Computed values

Q: What does DFT-PBEsol give for the point defect V$_{Sn}$ (q = 0) (site 3 of 3) in Sn$_{5}$HgSe$_{6}$ [C2/m] (36-atom host supercell)?
A: The density of states within about 0.4 eV of the Fermi energy is 0.340 states/eV per atom.

Q: What does r2SCAN+SOC give for the point defect V$_{Zn}$ (q = 0) (site 2 of 3) in Ba$_{2}$Pt$_{3}$PdZn$_{4}$ [P$\bar{4}$m2] (30-atom host supercell)?
A: The density of states within about 0.4 eV of the Fermi energy is 0.303 states/eV per atom.

Q: What does DFT-PBEsol give for the point defect Sb$_{Hf}$ (site 1 of 2) in Hf$_{2}$TiVO$_{8}$ [Pmmm] (on 1 of 6 sublattice sites)?
A: The density of states within about 0.4 eV of the Fermi energy is 0.300 states/eV per atom, the DOS spin polarization near E$_{F}$ is 76.91 %, the net spin magnetization integrated over the cell is 4 μB and the maximum local spin moment is 1.042 μB.

Q: What does PBEsol+SOC give for a neutral Cr vacancy in CrCuAl2 [P4/mmm] (32-atom cell)?
A: The density of states within about 0.4 eV of the Fermi energy is 0.540 states/eV per atom, the net spin magnetization integrated over the cell is 11.2 μB, the maximum local spin moment is 2.056 μB and the max. abs. orbital moment on a single atom is 0.012 μB.

Task: estimate the r2SCAN-L result for Ti$_{3}$FeS$_{6}$ [P$\bar{3}$1c].
Answer: density of states within about 0.4 eV of the Fermi energy 0.539 states/eV per atom, DOS spin polarization near E$_{F}$ -31.65 % and maximum local spin moment 3.182 μB

Task: estimate the HSE03 result for Y$_{8}$IrSi$_{15}$ [P$\bar{6}$m2].
Answer: density of states within about 0.4 eV of the Fermi energy 0.365 states/eV per atom

Q: What does rVV10 give for Hf$_{2}$TaS$_{4}$Se$_{2}$ [P$\bar{1}$]?
A: The density of states within about 0.4 eV of the Fermi energy is 0.320 states/eV per atom.

Task: estimate the DFT-r2SCAN result for HfRhNiSn [F$\bar{4}$3m].
Answer: density of states within about 0.4 eV of the Fermi energy 0.635 states/eV per atom